## ZrPtSb (Pnma, no. 62)
r2SCAN results
resistivity times mean free path along worst axis: 18.9 ×10⁻¹⁶ Ω m²

## Nb2MoRu (P4/mmm)
r2SCAN results
resistivity times mean free path along worst axis: 13.5 ×10⁻¹⁶ Ω m²

## AgAu12In6 (P-1)
r2SCAN results
resistivity times mean free path along worst axis: 18.2 ×10⁻¹⁶ Ω m²

## La2Pt4As3P (P-4m2)
r2SCAN results
resistivity times mean free path along worst axis: 49.1 ×10⁻¹⁶ Ω m²

## YMn3Ge2 (C2/m, no. 12)
r2SCAN results
resistivity times mean free path along worst axis: 88.8 ×10⁻¹⁶ Ω m²

## La2RuIr3Si4 (P-4m2, no. 115)
r2SCAN results
resistivity times mean free path along worst axis: 26.8 ×10⁻¹⁶ Ω m²

## Sc3Rh2Ga4 (C2/m)
r2SCAN results
resistivity times mean free path along worst axis: 18.0 ×10⁻¹⁶ Ω m²

## CaZn (Pnma)
r2SCAN results
resistivity times mean free path along worst axis: 23.1 ×10⁻¹⁶ Ω m²

## BaAu12 (I4/mmm, no. 139)
r2SCAN results
resistivity times mean free path along worst axis: 20.5 ×10⁻¹⁶ Ω m²

## Nb4AuC2O (P-6m2, no. 187)
r2SCAN results
resistivity times mean free path along worst axis: 34.1 ×10⁻¹⁶ Ω m²

## Hg2GeSe (Pmn21, no. 31)
r2SCAN+rVV10 results
resistivity times mean free path along worst axis: 47.0 ×10⁻¹⁶ Ω m²

## CaAu2Bi2 (P21/m, no. 11)
r2SCAN+rVV10 results
resistivity times mean free path along worst axis: 96.9 ×10⁻¹⁶ Ω m²

## LaPtCuSi2 (I-4m2, no. 119)
r2SCAN results
resistivity times mean free path along worst axis: 16.1 ×10⁻¹⁶ Ω m²

## La2MgAu4Ge3 (P-4m2, no. 115)
r2SCAN results
resistivity times mean free path along worst axis: 27.7 ×10⁻¹⁶ Ω m²

## Ba2CaIr (Immm, no. 71)
r2SCAN+rVV10 results
resistivity times mean free path along worst axis: 47.9 ×10⁻¹⁶ Ω m²

## LaYAg2 (P4/mmm, no. 123)
r2SCAN results
resistivity times mean free path along worst axis: 15.0 ×10⁻¹⁶ Ω m²